DFT results

| Formula | Space group | Theory | Result |
|---|---|---|---|
| SrPbIn<sub>2</sub>I<sub>6</sub> (strontium lead indium iodide) | R3, no. 146 | r2SCAN+rVV10 | mean Bader basin volume (Sr) 20.7 Å³; mean Bader basin volume (Pb) 27.0 Å³; mean Bader basin volume (In) 33.8 Å³; mean Bader basin volume (I) 54.4 Å³ |
| Sc<sub>2</sub>Ni<sub>2</sub>Zn intermetallic | P4/mbm, no. 127 | r²SCAN | mean Bader basin volume (Sc) 11.0 Å³; mean Bader basin volume (Ni) 18.8 Å³; mean Bader basin volume (Zn) 19.4 Å³ |
| Sm<sub>3</sub>NaSiS<sub>7</sub> | P6<sub>3</sub>, no. 173 | r²SCAN | mean Bader basin volume (Na) 7.5 Å³; mean Bader basin volume (Sm) 17.8 Å³; mean Bader basin volume (Si) 5.4 Å³; mean Bader basin volume (S) 27.1 Å³ |
| YbS2Cl2 | P-1 | r2SCAN+rVV10 | mean Bader basin volume (Yb) 15.5 Å³; mean Bader basin volume (S) 24.7 Å³; mean Bader basin volume (Cl) 28.5 Å³ |